Computed values

crystal  space group  case  functional  remark  result
ordered Hf0.5Zr0.5O2  Pc  silver substituting for hafnium (AgHf), polar orthorhombic phase, Hf and Zr in alternate (001) planes, charge +1, spin 1, about C1 symmetry, nucleus: O with 2 Hf at 2.13 to 2.30 Å, 2 Zr at 2.15 to 2.30 Å and 1 O at 2.35 Å, 2.35 Å from the atom with the most spin  r2SCAN on HSE06 geometries  a lower, rearranged state exists; in a test radical the isotropic part was over 25% off the all-electron value  isotropic part of the ¹⁷O hyperfine tensor -16.2 MHz; axial component of the ¹⁷O hyperfine tensor, (A∥ − A_iso)/2 -12.1 MHz
m-hafnium dioxide  -  calcium substituting for hafnium next to lithium in an interstitial position (Ca_Hf–Li_i), charge 0, spin 1/2, about C1 symmetry, nucleus: O with 3 Hf at 2.11 to 2.15 Å and 1 O at 2.29 Å, 2.29 Å from the atom with the most spin  DFT-HSE06  this charge is never the stable one  isotropic part of the ¹⁷O hyperfine tensor -57.3 MHz; axial component of the ¹⁷O hyperfine tensor, (A∥ − A_iso)/2 -62.5 MHz; oxygen-17 quadrupole coupling constant (QCC) -6.11 MHz; quadrupolar asymmetry parameter ηQ 0.25; spin density integrated over the atom's Voronoi cell 0.383 electrons; PAW-sphere s spin population of the atom 0.010 electrons
rocksalt magnesia  -  nitrogen substituting for oxygen next to hydrogen in an interstitial position (N_O–H_i), charge +1, spin 1/2, about Cs symmetry, nucleus: O with 6 Mg at 2.05 to 2.12 Å, 2.99 Å from the atom with the most spin, mean of 2 alike  PBEsol on HSE06 geometries  -  isotropic part of the ¹⁷O hyperfine tensor 0.11 MHz; axial component of the ¹⁷O hyperfine tensor, (A∥ − A_iso)/2 -2.98 MHz; oxygen-17 quadrupole coupling constant (QCC) -0.23 MHz; spin density integrated over the atom's Voronoi cell 0.017 electrons
corundum (aluminium oxide)  -  fluorine substituting for oxygen next to magnesium substituting for aluminum (FO–MgAl), charge -1, spin 1/2, about C1 symmetry, nucleus: O with 4 Al at 1.86 to 1.99 Å, 1.9 Å from the atom with the most spin  DFT-HSE06  this charge is never the stable one  isotropic part of the ¹⁷O hyperfine tensor -64.6 MHz; axial component of the ¹⁷O hyperfine tensor, (A∥ − A_iso)/2 -3.13 MHz; oxygen-17 quadrupole coupling constant (QCC) 2.42 MHz; quadrupolar asymmetry parameter ηQ 0.43; spin density integrated over the atom's Voronoi cell 0.029 electrons; PAW-sphere s spin population of the atom 0.007 electrons
monoclinic gallia  -  vanadium substituting for gallium, charge 0, spin 1, on the Ga site with 6 O at a mean 2.00 Å, about Cs symmetry, nucleus: O with 2 Ga at 1.83 to 1.94 Å and 1 V at 1.98 Å, 1.98 Å from the atom with the most spin, mean of 2 alike  DFT-HSE06  -  isotropic part of the ¹⁷O hyperfine tensor 2.49 MHz; axial component of the ¹⁷O hyperfine tensor, (A∥ − A_iso)/2 1.08 MHz; oxygen-17 quadrupole coupling constant (QCC) 4.23 MHz; quadrupolar asymmetry parameter ηQ 0.79; spin density integrated over the atom's Voronoi cell 0.024 electrons; PAW-sphere s spin population of the atom -0.001 electrons
monoclinic ZrO2  P21/c  Se on O's site, charge +1, spin 1/2, on the O site with 3 Zr at a mean 2.09 Å, about C1 symmetry, nucleus: O with 4 Zr at 2.14 to 2.36 Å, 2.96 Å from the atom with the most spin  DFT-HSE06  this charge is never the stable one  isotropic part of the ¹⁷O hyperfine tensor -9.34 MHz; axial component of the ¹⁷O hyperfine tensor, (A∥ − A_iso)/2 -2.71 MHz; oxygen-17 quadrupole coupling constant (QCC) -0.91 MHz; quadrupolar asymmetry parameter ηQ 0.73; spin density integrated over the atom's Voronoi cell 0.018 electrons; PAW-sphere s spin population of the atom 0.001 electrons
α-quartz germanium oxide  P3121  hafnium substituting for germanium next to hafnium substituting for germanium (HfGe–HfGe), charge +1, spin 1/2, about C1 symmetry, nucleus: O with 2 Hf at 2.09 to 2.13 Å, with the most spin  DD-PBE0 on HSE06 geometries  a lower, rearranged state exists  isotropic part of the ¹⁷O hyperfine tensor -50.3 MHz; axial component of the ¹⁷O hyperfine tensor, (A∥ − A_iso)/2 -130 MHz; oxygen-17 quadrupole coupling constant (QCC) -15.3 MHz; spin density integrated over the atom's Voronoi cell 0.901 electrons
quartz (silicon dioxide)  P3221  gallium substituting for silicon next to tin substituting for silicon (GaSi–SnSi), charge 0, spin 1/2, about C1 symmetry, nucleus: O with 1 Ga at 1.98 Å and 1 Sn at 2.00 Å, with the most spin  PBEsol on HSE06 geometries  -  isotropic part of the ¹⁷O hyperfine tensor -15.8 MHz; axial component of the ¹⁷O hyperfine tensor, (A∥ − A_iso)/2 -88.4 MHz; oxygen-17 quadrupole coupling constant (QCC) -6.98 MHz; spin density integrated over the atom's Voronoi cell 0.617 electrons
zircon (ZrSiO4)  -  nitrogen substituting for oxygen (NO), charge +3, spin 1, about C1 symmetry, nucleus: O with 1 N at 1.29 Å, 1 Si at 1.77 Å and 1 Zr at 2.71 Å, 1.29 Å from the atom with the most spin  DFT-HSE06  this charge is never the stable one; a lower, rearranged state exists  isotropic part of the ¹⁷O hyperfine tensor -18.0 MHz; axial component of the ¹⁷O hyperfine tensor, (A∥ − A_iso)/2 13.9 MHz; oxygen-17 quadrupole coupling constant (QCC) -9.77 MHz; quadrupolar asymmetry parameter ηQ 0.47; spin density integrated over the atom's Voronoi cell 0.302 electrons; PAW-sphere s spin population of the atom 0.005 electrons
hafnon (hafnium orthosilicate)  -  nitrogen substituting for oxygen next to yttrium substituting for hafnium (NO–YHf), charge 0, spin 1, about Cs symmetry, nucleus: O with 1 Si at 1.62 Å, 1 Hf at 2.18 Å and 1 Y at 2.25 Å, 2.67 Å from the atom with the most spin  PBEsol on HSE06 geometries  -  isotropic part of the ¹⁷O hyperfine tensor -3.83 MHz; axial component of the ¹⁷O hyperfine tensor, (A∥ − A_iso)/2 -1.82 MHz; oxygen-17 quadrupole coupling constant (QCC) -2.81 MHz; spin density integrated over the atom's Voronoi cell 0.025 electrons
rutile SnO2  P42/mnm  N on O's site next to N on O's site, charge +1, spin 1/2, about C1 symmetry, nucleus: O with 3 Sn at 2.06 Å, 3.73 Å from the atom with the most spin  PBEsol on HSE06 geometries  this charge is never the stable one  isotropic part of the ¹⁷O hyperfine tensor -9.19 MHz; axial component of the ¹⁷O hyperfine tensor, (A∥ − A_iso)/2 -4.21 MHz; oxygen-17 quadrupole coupling constant (QCC) 6.52 MHz; spin density integrated over the atom's Voronoi cell 0.025 electrons
cubic yttrium(III) oxide  -  hafnium substituting for yttrium next to an oxygen monovacancy (HfY–VO), charge 0, spin 1/2, on the Y site with 6 O at a mean 2.28 Å, about C1 symmetry, nucleus: O with 4 Y at 2.23 to 2.31 Å, 2.31 Å from the atom with the most spin  DD-PBE0 on HSE06 geometries  -  isotropic part of the ¹⁷O hyperfine tensor -12.5 MHz; axial component of the ¹⁷O hyperfine tensor, (A∥ − A_iso)/2 -3.22 MHz; oxygen-17 quadrupole coupling constant (QCC) -1.10 MHz; spin density integrated over the atom's Voronoi cell 0.062 electrons